Within r²SCAN+rVV10, the reaction NH3(g) → NH2* + H* (dissociative adsorption; NH2 goes to the Ga atom and H to the N atom) at two bonded surface atoms (bare Ga and bare N) on clean (10-10) face of GaN in which one aluminum atom occupies the nearest like surface site sharing no bond with the reaction site (A = 1.32 nm² per surface cell) is found to have a d(N–Ga) at the TS (bond formed) of 1.98 Å, a d(H–N) at the TS (bond formed) of 1.40 Å, a R(N-H) in the transition-state geometry, bond broken of 1.27 Å and a νi(TS), lower bound of 1375 1/cm.